DFT results

MgZnSe2 (P-4m2), Ru on Mg's site, an ordered alloy by DD-RSH-CAM -> distance from the Ru atom to its nearest neighbour, Se (charge -1) 2.57 Å, displacement of the Ru atom from the lattice site (charge -1) 0.01 Å